DFT results

According to HISS, the O interstitial near the SiO₂/4H-SiC(11-20) interface (3.5 Å from interface 1 on the a-SiO₂ side, q = +1: 1 O + 1 Si neighbours, q = -2: 2 Si neighbours) (remark: one site in one model; one charge is only metastable; not converged with the cell's size; the same calculation in HSE06 missed its lab check) has a (+1/0) charge transition level above the VBM of 4H-SiC of -0.72 eV.